DFT results

We ran DFT (PBEsol) on HfZrN2 (P-6m2) and found that its volume is 12 A^3/atom.